Calculated properties

r2SCAN+U gives monoclinic Tl3Mn2CrF9 (#12) an effective hole mass along a direction tilted 3° from the c axis of 25 m_e.
DFT (r2SCAN) gives La2O2Se (P63/mmc) a hole eff. mass (ab plane) of 1.1 m_e and a c-axis hole effective mass of 3.5 m_e.
r2SCAN+rVV10 predicts that orthorhombic Ra2ZnSb2 (#72) has a c-axis hole effective mass of 0.39 m_e, a hole effective mass along the a axis of 0.49 m_e and a b-axis hole mass mh,b of 2.1 m_e.
r2SCAN+rVV10 predicts that trigonal HgInUCl6 (#163) has a hole eff. mass (ab plane) of 9.8 m_e and a c-axis hole effective mass of 2.4 m_e.